Computed values

At the r²SCAN level, an O atom (neighbours Ga at 1.94 Å (which has 5 O), Ga at 1.99 Å (5 O), In at 2.24 Å (5 O), In at 2.30 Å (6 O); 1.74 Å from the defect) at an O vacancy (charge +2; the missing O was bonded to 3 Ga; nearest metals Ga at 1.7 Å, Ga at 2.1 Å, Ga at 2.7 Å, Ga at 2.7 Å and In at 3.3 Å) in amorphous InGaZnO₄ quenched at 3 K/ps (remark: such values missed their lab check; a learned potential made the glass; includes a lasting rearrangement of the glass) shows a quadrupole coupling C_Q of ¹⁷O of 3.14 MHz and a field-gradient asymmetry η of 0.56.